Simulation summary

At the PBEsol level, ZrTiN2 (space group P4mm) shows a N(E) within ~0.4 eV of EF of 0.391 states/eV per atom.

At the PBEsol level, In substituting for Bi in Ba3BiO (space group Pm-3m) (1 in 8) (remark: doubtful) shows a N(E) within ~0.4 eV of EF of 0.529 states/eV per atom.